Calculated properties

Ba2CaPbTi4O12 (I4mm) | optB88-vdW (remark: doubtful: it includes the strain energy of another functional's geometry) | energy relative to the composition-weighted average of BaPbTi$_{2}$O$_{6}$ and BaCaTi$_{2}$O$_{6}$ in their P4mm forms: 3.064 meV/atom